Ge3Si3N8 in C2, -2% biaxial strain in the (010) plane by DFT (PBEsol) -> conduction-band effective mass 0.43 mₑ
CaLaScO4 in I4mm by DFT (PBEsol) -> conduction-band effective mass 0.69 mₑ
PbFe2TiO6 in R3, No. 146 by DFT (PBE) (remark: doubtful) -> conduction-band effective mass 5.45 mₑ
Sr2TiPbO6 in P4/mmm, No. 123 by DFT (PBE) -> conduction-band effective mass 0.22 mₑ